Q: What does rev-vdW-DF2 give for the reaction CHNH2* → CNH2* + H* on Al-terminated Ni2Al3(10-11) (remark: this method missed its lab check)?
A: The Ea from the adsorbed reactant is 1.47 eV.

Task: estimate the PBEsol on rescaled r2SCAN geometries result for the Ta-H pair (Ta on Mo's site and interstitial H) in molybdenum (Im-3m) (108-site supercell, pair separation 3.62 Å, 1 common host neighbor, H coordinated by 4 Mo) (remark: not checked against measurements).
Answer: pair binding energy (positive when binding is favorable) 0.018 eV